First-principles data

| Compound | System | Functional | d_Si-As (new bond, final state) [Å] | d_N-Ga (new bond, final state) [Å] |
|---|---|---|---|---|
| bare GaAs(110) | reaction SiMe3(NMe2) → SiMe3* + NMe2* (dissociative adsorption), 1.35 nm² cell | r²SCAN+rVV10 | 2.38 | 1.87 |